Formula; Symmetry; System; measured; Theory; Result
Pb₃ZrTi₂O₉; Pmm2; (100) in-plane biaxial strain of +1%; -; r²SCAN; atomic volume 13.7 Å³ per atom
wurtzite gallium nitride; -; -0.5% [112̄0] uniaxial strain; unstrained GaN (2H, P63mc): band gap 3.4 eV; HSE06@PBE; theoretical energy band gap 2.92 eV
WZ aluminum arsenide; -; -; AlAs (F-43m): band gap 2.17 eV (indirect, approximate); r²SCAN; theoretical energy band gap 2.13 eV
gaspéite (nickel carbonate); -; +1% [112̄0] uniaxial strain; -; PBEsol; theoretical energy band gap 1.43 eV